Computed values

N(CH3)2(a) + N2H4(a) → HN(CH3)2(a) + NH2NH(a) on a Mo(111) surface by harmonic transition-state theory on r2SCAN+rVV10//rev-vdW-DF2 (remark: the same calculation in rev-vdW-DF2 missed its lab check on barriers) -> log10 of the forward rate constant in s⁻¹ at 200 °C, per site at unit coverages 9.4, log10 of the forward rate constant in s⁻¹ at 300 °C, per site at unit coverages 10.0, log10 of the forward rate constant in s⁻¹ at 400 °C, per site at unit coverages 10.5, log10(k_rev/s⁻¹) at 300 °C, per site at unit coverages 5.5
detachment of CH2CHCH2 from surface-bound Ru(CH2CHCH2), with both CH2CHCH2 and Ru staying adsorbed, on Ru(0001) by harmonic transition-state theory on RPBE//rev-vdW-DF2 -> decadic logarithm of the forward rate coefficient in s⁻¹ at 200 °C 1.8, decadic logarithm of the forward rate coefficient in s⁻¹ at 300 °C 3.5, decadic logarithm of the forward rate coefficient in s⁻¹ at 400 °C 4.7, log10(k_rev/s⁻¹) at 300 °C, per site at unit coverages 8.4